Computed values

a-InGaO (In:Ga = 1:2), O atom (bonded to 1 In and 2 Ga; 2.72 Å from the defect) at an O vacancy holding one H (charge -1; as H on metal; the missing O was bonded to 4 In; nearest metals In at 2.0 Å, In at 2.1 Å, In at 2.2 Å, In at 2.8 Å and Ga at 3.3 Å) by DFT (r2SCAN) (remark: such values missed their lab check; a learned potential made the glass; metals trap two of the electrons, and in HSE06 such forms are almost never as stable as charge +1; the sign means little, as η is near 1) -> ¹⁷O quadrupole coupling C_Q (eQV_zz/h) -4.42 MHz, asymmetry parameter of the nuclear quadrupole interaction 0.96
diamond cubic Si (Fd-3m), Al on Si's site next to interstitial Fe, in its lowest form at each charge by DFT (r2SCAN) -> relaxation volume (charge state +1, electron reservoir at the VBM) 9.0 Å^3, relaxation volume at charge +1, Fermi level at the bottom of the conduction band 6.2 Å^3, minimum dE_f/dε over defect orientations for biaxial tensile strain in the (001) plane, q = +1, EF at the VBM -70 meV/%, upper bound over defect orientations of the formation energy change per unit tensile biaxial strain in the (001) plane, charge +1, Fermi level at VBM -68 meV/%, minimum ∂E_form/∂ε over orientations, uniaxial tension along [110] with lateral relaxation, charge state +1, Fermi level at Ev -51 meV/%, maximum strain derivative of the defect formation energy over orientations, uniaxial tension along [110], charge state +1, Fermi level at the VBM -13 meV/%
a-GaZnO (Ga:Zn = 2:1), Ga atom (bonded to 4 O; 3.06 Å from the defect) (the higher in shift of 2 such) at interstitial H (charge +1; as a hydroxyl; nearest metals Zn at 2.3 Å, Ga at 2.4 Å, Zn at 2.6 Å, Zn at 2.8 Å and Ga at 3.1 Å) by DFT (r2SCAN) (remark: not checked against measurements; a learned potential made the glass; without the cell's charged background, about 0.2 eV higher per unit of positive charge; with the core hole its sign may differ) -> initial-state chemical shift of the Ga 1s binding energy from its mean in the defect-free film 0.15 eV, initial-state Ga 1s core-level binding energy shift relative to the same atom in the defect-free structure 0.10 eV
Al-substituting Si at the [001] symmetric tilt Σ5 (310) grain boundary in CsCl-type RhAl, solute swapped for an Al atom 1.3 Å from the plane of the boundary, one per 0.84 nm² of boundary area by DFT (r2SCAN) (remark: not checked against measurements) -> segregation energy relative to a substitutional site in bulk RhAl (negative = favorable segregation) -0.56 eV
a single Al adatom on Mo(110), unreacted with the surface by r²SCAN+rVV10 (remark: this method missed its lab check) -> −E_ads, relative to the free atom (positive for stable adsorption) 4.21 eV
HfO2 in the polar orthorhombic Pca2_1 phase, +3% biaxially strained (111) film, homogeneous polarization reversal along the T-phase path by DFT (LDA) (remark: not checked against measurements; the tetragonal structure is no minimum here, so the path may pass by others) -> switching barrier Eb 48.0 meV per formula unit, half the switched polarization along c 48.3 μC/cm²
alpha-quartz SiO2, Os incorporated on the Si sublattice, charge +1, spin 1/2, about C2 symmetry, nucleus: Os with 4 O at 1.80 to 1.83 Å, part of the defect and with the most spin by r²SCAN on HSE06 geometries (remark: transition-metal guests' couplings missed their lab check; the orbital term is left out, and may be large; the isotropic part lacks core polarization; in a test radical the isotropic part was over 25% off the all-electron value) -> ¹⁸⁹Os hyperfine anisotropy (A∥ − A_iso)/2 -65.7 MHz
alpha-Al2O3 (No. 167), Ni incorporated on the Al sublattice, charge state -1, 2 unpaired electrons, free-carrier scattering neglected, defect concentration 1 × 10²⁰ cm⁻³, directionally averaged by r²SCAN + T-matrix and Boltzmann transport (remark: this method missed its lab check on dopants that give free carriers; the defect's scattering is probably a little low; leaves out scattering by the defect's spin or reorientation) -> thermal conductivity (lattice part, 200 K) 59.7 W/(m·K), thermal conductivity (lattice part, 400 K) 24.2 W/(m·K), thermal conductivity (lattice part, 600 K) 15.9 W/(m·K)
unpassivated MgO(100) surface, reaction Mg* + CH3COOH(g) → Mg(CH3COO)* + H* (on O) at a top Mg atom (originally bonded to 5 O), lateral cell area of 1.41 nm² by r²SCAN+rVV10 (remark: not checked against measurements) -> reaction energy for uptake of the ligand -1.62 eV
anatase TiO2 with 1 Ga for Ti and 1 P for Ti in 8 formula units, lowest arrangement found, stress-free, space group P1, the ideal anatase cell's axes a ≤ b by PBEsol on r²SCAN+rVV10 geometries (remark: not checked against measurements) -> mean Born effective charge Z*aa of Ti 6.66 e, average Ti Born charge Z* parallel to b 5.99 e, average c-axis Born charge of titanium 4.55 e, mean Born effective charge Z*aa of Ga 2.96 e, average Ga Born charge Z* parallel to b 2.83 e, average c-axis Born charge of gallium 4.23 e
orthorhombic ScSi (No. 63), Si randomly substituted for Sc, concentration 12% on the scandium sublattice, 6.2 per 100 sites overall by DFT (PBEsol) (remark: many defects may have changed form on relaxing) -> rms displacement u_rms of atoms from their lattice sites 0.24 Å, largest principal strain against the perfect crystal at equal volume (in any cell, uncertain by up to 2 points) 1.5 %
P segregant at the Ta-terminated Rh(111)/WC-type TaN(0001) coincidence interface, areal solute density 1/1.00 nm⁻², commensurate 16:13 surface cells, θ = 13.9°, ε(TaN) = 1.5%, 1.5% by DFT (PBEsol) (remark: not checked against measurements; an idealized interface, with no sites tried inside the TaN) -> segregation energy at the preferred site with respect to the substitutional position in bulk Rh (negative = exothermic) -0.67 eV
gaseous Pd(allyl)(OH), name: (allyl)(hydroxo)palladium by binary-encounter-Bethe (BEB) theory on Hartree-Fock orbitals with an ωB97M-V threshold (remark: not checked against measurements; Hartree-Fock's electronic state may differ from DFT's) -> maximum total EI cross section 14.1 Å², E(σ_max) for electron-impact ionization 84 eV
extra O atom at an interstitial site in a stack of monoclinic ZrO2(010) between TiN(001) electrodes, interface #2, 2.1 Å from the electrode's outermost atomic layer, 9.2×10¹³/cm² by hybrid DFT (HSE06) (remark: one site in one model; the defect moves or rebonds away from this site; includes a wider rearrangement of the stack; only its sign was checked against measurements) -> electron Schottky barrier shift (positive if the effective work function rises) 0.15 eV
a 4-atom W cluster on Pt(111), lowest form found, unreacted with the surface by r²SCAN+rVV10 (remark: this method missed its lab check; the program warned about an electronic state) -> −E_form per atom of the adsorbed cluster, relative to isolated adatoms (positive = stable) 0.41 eV, single-atom removal energy, referenced to an isolated adatom on the surface 0.69 eV, formation energy per metal atom (reference: bulk metal) 1.57 eV, E_bind per atom, free-atom reference (positive = stable) 6.78 eV, reaction energy for dissociation into adsorbed fragments of 2 and 2 atoms 2.13 eV
interstitial hydrogen in amorphous indium gallium zinc oxide (In:Ga:Zn = 2:2:1), q = -1, d(H–Ga) = 1.78 Å, d(H–In) = 2.02 Å, d_min(H···O) = 2.44 Å by DFT (r2SCAN) (remark: a learned potential made the glass; this method's wavenumbers just missed their lab check) -> highest harmonic wavenumber of H 1311 1/cm, net charge on H by Bader partitioning -0.51 e
amorphous In-Ga-Zn-O (In:Ga:Zn = 1:2:1), O atom (bonded to 3 Ga; 3.01 Å from the defect) at interstitial H (charge -1; as H on metal; nearest metals Zn at 1.7 Å, Ga at 1.9 Å, Ga at 2.5 Å, Ga at 2.8 Å and Zn at 3.1 Å) by DFT (r2SCAN) (remark: not checked against measurements; a learned potential made the glass; usually not the lowest form at this charge; includes a lasting rearrangement of the glass; without the cell's charged background, about 0.2 eV higher per unit of positive charge; with the core hole its sign may differ) -> initial-state chemical shift of the O 1s binding energy from its mean in the defect-free film 0.16 eV, initial-state O 1s core-level binding energy shift relative to the same atom in the defect-free structure -0.08 eV
amorphous In-Ga-Zn-O (In:Ga:Zn = 2:1:1), O atom (neighbours Ga at 1.83 Å (which has 4 O), Zn at 1.92 Å (4 O), In at 2.17 Å (5 O), In at 2.63 Å (6 O); 2.9 Å from the defect) at an O vacancy (charge +2; the missing O was bonded to 2 In and 1 Ga; nearest metals In at 2.3 Å, Ga at 2.4 Å, In at 2.4 Å, In at 2.7 Å and Ga at 3.5 Å) by HSE06 on r²SCAN geometries (remark: such values missed their lab check; a learned potential made the glass; includes a lasting rearrangement of the glass) -> ¹⁷O quadrupole coupling C_Q (eQV_zz/h) 4.49 MHz, asymmetry parameter of the nuclear quadrupole interaction 0.28
wurtzite ZnO (P63mc), C on O's site, charge 0, spin 1, about C1 symmetry, nucleus: Zn with 3 O at 1.95 to 1.99 Å and 1 C at 2.04 Å, 2.04 Å from the atom with the most spin by DD-PBE0 on HSE06 geometries -> quadrupole coupling constant of ⁶⁷Zn 7.84 MHz, site spin magnetisation (Voronoi-cell integration) 0.105 electrons
orthorhombic MoN (No. 62), vacancy-mediated Si diffusion, substituting for Mo, with an Mo vacancy partner, cell setting b < c < a by HSE06 on r²SCAN geometries (remark: not checked against measurements; the perfect host can distort, which makes this less sure; a structure wasn't relaxed in its final electronic state; a hybrid on so coarse a k-mesh is unreliable in a metal; activation energies built on it missed their lab check) -> energy barrier for migration parallel to [010] 3.66 eV, highest saddle-point energy for solute jumps, relative to the most stable solute–vacancy pair 3.66 eV
single Na atom on unsupported monolayer hexagonal BN with one B vacancy at 4% equibiaxial tensile strain by r²SCAN+rVV10 (remark: this method missed its lab check) -> E_bind at the most favourable binding site, free-atom reference, positive when bound 4.01 eV, energy of the transition state for crossing the sheet, with the free atom as zero -1.74 eV, E_f at the lowest-energy site (μ_Na = bulk Na) -2.88 eV, energy of the penetration transition state referenced to bulk Na -0.60 eV, energy relative to an adatom on the pristine sheet at its deepest site -3.87 eV, energy of the penetration transition state referenced to the adatom on the pristine sheet -1.59 eV
the reaction CH2NH2* → CHNH2* + H* on Si-terminated NbSi2(10-12) by rev-vdW-DF2 (remark: this method missed its lab check; the surface itself rearranges) -> energy barrier for the surface reaction from the adsorbed initial state 1.11 eV
BuNH2 adsorbed on bare Cu(111), 1.14 intact molecules per nm² by r²SCAN+rVV10 -> shortest N_ads–Cu_surf bond distance 2.10 Å, largest C-N bond length change, adsorbed minus free molecule 0.022 Å, largest adsorption-induced change in C-C bond length -0.013 Å, largest C-H bond length change, adsorbed minus free molecule 0.010 Å
gas-phase formation of SiCl3I and SiH3I from SiHCl3 and SiH2I2 via ligand exchange by transition-state theory with Eckart tunneling on PBE0-D3(BJ)//ωB97X-D3(BJ) (remark: not checked against measurements) -> log10 k at 100 °C (high-pressure limit, k in cm³ molecule⁻¹ s⁻¹) -39.8, log10 k at 200 °C (high-pressure limit, k in cm³ molecule⁻¹ s⁻¹) -34.5, log10 k at 300 °C (high-pressure limit, k in cm³ molecule⁻¹ s⁻¹) -31.0, log10 k at 400 °C (high-pressure limit, k in cm³ molecule⁻¹ s⁻¹) -28.6
short-circuited metal-insulator-metal stack (metal: W(110), insulator: wurtzite Al0.75Sc0.25N(0001)), 8 cation planes thick, ordered alloy with zigzag chains of the rarer cation, bcc W strained to fit the film, abrupt single-domain model, planes counted from the interface that the polarization points away from by r²SCAN+rVV10 (remark: not checked against measurements; the electrode is strained by up to 6.7%) -> average Bader charge of the cations in cation plane 7 2.26 e, average Bader charge of the cations in cation plane 8 2.10 e
H2_ad → 2 H_ad on Rh(111) with a preadsorbed O layer of 7.9 atoms nm⁻², simulation cell of 1.01 nm² in the surface plane by harmonic transition-state theory on rev-vdW-DF2 (remark: this method missed its lab check on clean surfaces' barriers; the layer rearranges into a higher form than its reference, and a lower one may exist; the search may have missed a lower arrangement of the layer; getting through the layer probably has a higher barrier) -> log10 of the rate constant of the forward reaction in s⁻¹ at 200 °C 8.3, log10 of the rate constant of the forward reaction in s⁻¹ at 300 °C 8.6, log10 of the rate constant of the forward reaction in s⁻¹ at 400 °C 8.9, log10 of the reverse rate constant in s⁻¹ at 300 °C, per site at unit coverages 9.0, log10 of the unblocked reaction probability per gas-surface encounter at 300 °C (no blocking by the layer) -2.9
(22-41)[1-100] symmetrical tilt boundary in hexagonal close-packed hafnium by r²SCAN + Landauer transport (remark: this method missed its lab check; may depend on the cell's size) -> RA product 1.11 fΩ m², mean reflection coefficient for electrons 36.6 %, G/A (Landauer) 0.3285 ×10¹⁵ S/m²
β-Si3N4 (No. 176), Se incorporated on the N sublattice, 3-coordinate N site, mean N–Si bond length 1.73 Å, spin-only moments 1 μB (charge 0) and 0 μB (charge -1) by DFT (r2SCAN) (remark: one charge is never the lowest (negative U)) -> offset ΔQ of the potential energy curve minima for charge states 0 and -1 2.18 amu^½ Å, largest atomic displacement between the 0 and -1 charge states 0.36 Å
HF adsorbed on Si-terminated Mo5Si3(110) by r²SCAN+rVV10//rev-vdW-DF2 (remark: the same calculation in rev-vdW-DF2 missed its lab check on binding energies) -> harmonic Gibbs free energy of adsorption at 10 Pa and 200 °C 0.70 eV, harmonic Gibbs free energy of adsorption at 10 Pa and 300 °C 0.88 eV, harmonic Gibbs free energy of adsorption at 10 Pa and 400 °C 1.07 eV
the Si vacancy on Si-terminated B20 RhSi(110), ideal cut, lowest-energy termination by r²SCAN + transition-state theory with r²SCAN vibrations (remark: this method missed its lab check on pure metals' adatoms) -> log10 of the defect diffusion coefficient along [001] in cm²/s at 300 °C -16.9, log₁₀ δD (surface mass transport, cm³/s, 100 °C, along [001], stoichiometric) -42.6, log₁₀ δD (surface mass transport, cm³/s, 300 °C, along [001], stoichiometric) -31.2, log₁₀ δD (surface mass transport, cm³/s, 400 °C, along [001], stoichiometric) -28.1
bare, unpassivated (100) TiN, surface Ti atom (bonded to 5 N, and to 2 C of the adsorbate; 0.1 Å below the adsorbate-free surface's top heavy atom) beside intact adsorbed C2H4, adsorbed at a surface density of 0.86 × 10¹⁴ per cm² by PBEsol ΔSCF on r²SCAN+rVV10 geometries (remark: its lab check passed, but had no case like this) -> Ti 2p3/2 core-level shift with respect to the substrate line 0.05 eV
gas-phase dissociation InMeF(dmp)⁺ → InF(dmp) + CH3⁺, dmp: 3-dimethylaminopropyl by ωB97M-V//ωB97X-D3(BJ) (remark: not checked against measurements) -> dissociation energy at 0 K 4.82 eV